1. InGaZnO4 (amorphous, low density, 5.53 g/cm³), O atom (bonded to 2 In and 1 Ga at 1.84 to 2.10 Å), melt-quench model no. 3, without defects: r2SCAN meta-GGA (remark: such values missed their lab check; a learned potential made the glass) ¹⁷O quadrupolar coupling constant C_Q 6.00 MHz, electric field gradient asymmetry parameter 0.22